Crystal  Symmetry  Method  Result
MnCo4In  No. 216  r²SCAN  Vzz(Mn) 0.00 ×10²¹ V/m²; Vzz(Co) -3.67 ×10²¹ V/m²; cobalt electric field gradient (EFG) asymmetry parameter 0.00; magnitude of the Co quadrupole coupling constant 37.2 MHz; highest nuclear quadrupole resonance frequency of cobalt 7.98 MHz; Vzz(In) 0.00 ×10²¹ V/m²
Sc4IrPd2Sn  R-3m  r²SCAN  Vzz(Pd) -1.60 ×10²¹ V/m²; palladium electric field gradient (EFG) asymmetry parameter 0.00; magnitude of the Pd quadrupole coupling constant 25.5 MHz; highest nuclear quadrupole resonance frequency of palladium 7.66 MHz; Vzz(Sn) -3.09 ×10²¹ V/m²; tin electric field gradient (EFG) asymmetry parameter 0.00